Simulation summary

Si3B4 (P1, No. 1) was studied in r2SCAN meta-GGA, where its net magnetic moment equals 0.0 μB/atom.

Within r2SCAN meta-GGA, Fe3In (Pm-3m, No. 221) is found to have a shear modulus of 36 GPa and a Young's modulus of 98 GPa.

Within HSE06 hybrid DFT, GaGe2As (I-42d) is found to have a theoretical least direct gap of 0.63 eV and a theoretical band gap with spin-orbit coupling of 0.55 eV.

Within r2SCAN meta-GGA, Ca2PdZrO6 (P2_1/m, No. 11) is found to have a volume of 12 Å³/atom.

Within r2SCAN meta-GGA, ScBe4C2N (P2_1/m, No. 11) is found to have a volume of 8 Å³/atom.

Within r2SCAN meta-GGA, MnN (manganese mononitride) (Fm-3m, No. 225) (spin-paired calculation) is found to have a density of 7.23 g/cm³, a cohesive energy of 3.85 eV/atom and a states at Fermi level of 1.357 per eV per atom.

Within r2SCAN+rVV10, NpPd2Sb (P2_1/m, No. 11) (remark: the magnetic order is undecided) is found to have a largest atomic moment of 3.61 μB, a magnetisation of 0.00 T, a size of the spin polarisation at Fermi level of 0.00 % and a lead of parallel spins over the best other order of -3 meV per magnetic atom.

Within r2SCAN+U, CeICl (P6_3mc, No. 186) (remark: the magnetic order is undecided) is found to have a net magnetic moment of 0.0 μB/atom.

NiZrSe5 (P-1, No. 2) was studied in r2SCAN+rVV10, where its formation energy equals -0.8 eV/atom.

Within r2SCAN+U, Cd4Zn7CoMo12O48 (C2, No. 5) is found to have a shear modulus of 3 GPa and a Young's modulus of 7 GPa.

Al2V2O7 (P-1, No. 2) (spin-paired calculation) was studied in r2SCAN meta-GGA, where its volume equals 9 Å³/atom.

Within r2SCAN+rVV10, Pb3InSe3Br (Pm-3m, No. 221) is found to have a bulk modulus of 48 GPa.